DFT results

formula  symmetry  system  theory  remark  result  experiment
Cd3Mg3S4Se2  Cm  -  PBEsol  -  lattice constant a 12.63 Å; lattice constant b 3.810 Å; lattice constant c 10.78 Å  -
Zn2HgMgS4  P3m1  N_S defect (next to 1 Hg and 3 Zn), 25% N substitution  PBEsol  -  lattice constant a 3.667 Å; lattice constant c 13.03 Å; mean distance from the doped site to its 4 nearest neighbours 2.142 Å; change in volume per atom -11.87 %  -
β-GaS  P63/mmc  -  PBE+D3(BJ)  -  lattice constant a 3.606 Å; lattice constant c 15.46 Å; density 3.884 g/cm³; mean distance to the nearest neighbour 2.355 Å; mean spacing of the layers 7.728 Å  a = 3.586 Å (GaS type), density = 3.75 g/cm³ (hexagonal)
alpha-CsCl  Pm-3m  Se_Cl defect, 1 out of 16  PBEsol  -  lattice constant a 4.079 Å; mean distance from the doped site to its 8 nearest neighbours 3.587 Å; change in volume per atom 1.101 %  -
wurtzite GeC  P63mc  -  PBEsol  -  lattice constant a 3.219 Å; lattice constant c 5.298 Å; density 5.915 g/cm³; mean distance to the nearest neighbour 1.973 Å; mean distance from Ge to its 4 nearest neighbours 1.976 Å  -
γ-CuTi  P4/nmm  -  PBE  -  lattice constant a 3.124 Å; lattice constant c 5.913 Å; density 6.414 g/cm³; mean distance to the nearest neighbour 2.604 Å; shortest distance between two atoms 2.567 Å  a = 3.11, c = 5.89 Å (γ, B11); CuTi (amorphous): density = 6.25 g/cm³
Al3Hf  C2/m  Si_Al defect (site 1 of 3), 1 out of 24  PBEsol  -  lattice constant a 5.587 Å; lattice constant b 5.588 Å; lattice constant c 9.001 Å; mean distance from the doped site to its 12 nearest neighbours 2.863 Å; change in volume per atom -0.509 %  -
AlNbHfC  P-6m2  Zr_Nb defect (site 1 of 2), 25% Zr substitution  PBE  -  lattice constant a 3.209 Å; lattice constant c 28.60 Å; mean distance from the doped site to its 3 nearest neighbours 2.273 Å; change in volume per atom 2.401 %  -
ordered Bi2S1.5Se1.5  C2/m  -  PBE+D3(BJ)  -  lattice constant a 18.90 Å; lattice constant b 4.072 Å; lattice constant c 7.044 Å; density 7.212 g/cm³; mean distance to the nearest neighbour 2.809 Å; β of the conventional cell 96.77 °  -
B11SiAs2  Cm  middle pair  r2SCAN  -  lattice constant a 11.10 Å; lattice constant b 6.147 Å; lattice constant c 8.899 Å; shortest distance between the two Si atoms 2.379 Å  -
ordered MoGe0.5Si1.5  Amm2  In_Si defect (next to 3 Ge, 5 Mo and 2 Si), 5.56% In substitution  PBEsol  -  lattice constant a 4.572 Å; lattice constant b 4.572 Å; lattice constant c 7.991 Å; mean distance from the doped site to its 10 nearest neighbours 2.719 Å; change in volume per atom 1.802 %  -
moissanite-6H (SiC)  -  P_Si defect (site 1 of 3), 1 out of 24  PBEsol  -  lattice constant a 3.082 Å; lattice constant c 15.09 Å; mean distance from the doped site to its 4 nearest neighbours 1.833 Å; change in volume per atom -0.453 %  -
AlBN2  Pmc21  Cd substituting for Al, 1 in 8  r2SCAN  -  lattice constant a 2.815 Å; lattice constant b 5.096 Å; lattice constant c 4.608 Å; mean distance from the doped site to its 4 nearest neighbours 2.100 Å; change in volume per atom 2.750 %  -
D022 Al3Ti  -  Nb_Ti defect, 1 out of 9  r2SCAN  -  lattice constant a 3.821 Å; lattice constant c 8.567 Å; mean distance from the doped site to its 12 nearest neighbours 2.824 Å; change in volume per atom 0.082 %  -
Pb4C3Sn  P-43m  -  PBE  -  lattice constant a 5.781 Å; density 8.454 g/cm³; mean distance to the nearest neighbour 2.470 Å; mean distance from Sn to its 4 nearest neighbours 2.766 Å  -
ZnTe  P6222  Bi substituting for Te, 8.33% Bi  PBEsol  -  lattice constant a 4.281 Å; lattice constant c 9.498 Å; mean distance from the doped site to its 4 nearest neighbours 2.658 Å; change in volume per atom 0.502 %  -
BeGeCTe  I212121  +3% biaxial strain in the (010) plane, indexed on the ordered cell  PBEsol  -  lattice constant a 4.794 Å; lattice constant b 5.055 Å; lattice constant c 11.21 Å  -
In3NPAs  P3m1  -  PBEsol  -  lattice constant a 3.977 Å; lattice constant c 9.944 Å  -
Ge3Si  C2/m  P substituting for Si, under +1% of biaxial strain in the (11-20) plane, 1 in 8  LDA  -  lattice constant a 6.866 Å; lattice constant b 3.904 Å; lattice constant c 13.07 Å; mean distance from the doped site to its 4 nearest neighbours 2.426 Å; change in volume per atom -0.081 %  -
CuMn  R-3m  -  PBEsol  doubtful  lattice constant a 2.441 Å; lattice constant c 12.72 Å; density 8.989 g/cm³; mean distance to the nearest neighbour 2.441 Å; shortest distance between two atoms 2.441 Å  -
Cu3Au-type Rh3Hf  -  Ta_Hf defect, 1 out of 8  r2SCAN  -  lattice constant a 3.907 Å; mean distance from the doped site to its 12 nearest neighbours 2.735 Å; change in volume per atom -0.427 %  -
ordered Sn0.2Ge0.7Si0.1  Cm  -  PBE  -  lattice constant a 7.249 Å; lattice constant b 4.185 Å; lattice constant c 17.23 Å  -
rock-salt TiN  -  Hf_Ti defect, 1 out of 16  PBE  -  lattice constant a 4.272 Å; mean distance from the doped site to its 6 nearest neighbours 2.169 Å; change in volume per atom 1.650 %  -
GaP  -  (11-20) film, about 8 Å thick  PBE  -  lattice constant a 6.394 Å; lattice constant b 6.720 Å; mean distance to the nearest neighbour 2.343 Å; height between the outermost atoms 6.189 Å  -